According to r2SCAN, the (11-20) surface of HfZrO in P3m1 (6.5 Å film) has an average nearest-neighbor distance of 2.148 Å, a geometric slab thickness excluding atomic radii of 4.773 Å and a smallest interatomic separation of 2.086 Å. According to HSE06, Li_Sn in SnTi2 in No. 194 (substitution level 1/12) has a D(E) averaged from about 0.4 eV below to about 0.4 eV above EF of 0.498 states/eV per atom. At the HSE06 level, Zr substituting for V (site 1 of 2) in V5MoSi2 in P-4m2 (1 in 20) shows a D(E) averaged from about 0.4 eV below to about 0.4 eV above EF of 0.737 states/eV per atom. At the PET-OMat-S (machine-learned potential) level, the (001) face of Co2Mn3 in No. 15 (t_film = 8.7 Å) shows a surface formation energy of 3.0 J/m^2.